4H-SiC (P63mc), P–H defect pair (P_Si–H_i), in its lowest form at each charge by HSE06 (remark: the pair may not be bound; its two charges lie on unlike sites or axes; it may have changed its form; not checked against measurements) → defect level E(+2/0) − E_v, (001) biaxial strain of +2% 1.264 eV
beta-Si3N4 (P63/m), Hg on Si's site, in its lowest form at each charge by HSE06 (remark: the supercell may bias an open shell's anisotropy; it may have changed its form; not checked against measurements) → defect level E(-1/-2) − E_v, (001) biaxial strain of +2% 1.570 eV
GaN, N antisite on the Ga site (N_Ga), in its lowest form at each charge by HSE06 (remark: a charge isn't stable at this strain; not checked against measurements) → defect level E(+1/0) − E_v, (001) biaxial strain of +2% 1.771 eV
CuAu-I ordered In0.5Ga0.5As, arsenic–indium divacancy (v_As–v_In), an ordered alloy, in its lowest form at each charge by HSE06 (remark: it may have changed its form; not checked against measurements) → defect level E(+1/0) − E_v, (001) biaxial strain of +2% 0.136 eV
HfO2 (Pca21), N on O's site next to Si on Hf's site, in its lowest form at each charge by HSE06 (remark: a charge isn't stable at this strain; not checked against measurements) → defect level E(+3/+1) − E_v, (001) biaxial strain of +2% 2.249 eV
InGaZnO4 (P2/m), Li on Zn's site next to Sn on Ga's site, with its cations ordered, in its lowest form at each charge by HSE06 (remark: the pair may not be bound; the supercell may bias an open shell's anisotropy; a charge isn't stable at this strain; not checked against measurements) → defect level E(+2/+1) − E_v, (001) biaxial strain of +2% -0.084 eV
low quartz (SiO2), C–Cu defect pair (C_Si–Cu_i), in its lowest form at each charge by HSE06 (remark: the supercell may bias an open shell's anisotropy; it may have changed its form; not checked against measurements) → defect level E(+1/0) − E_v, (001) biaxial strain of +2% 3.951 eV